Calculated properties

Crystal & Space group & Method & r2SCAN-calculated ε_inf \\
\hline
K₃NCl₆ & #12 & r2SCAN & 2.82 \\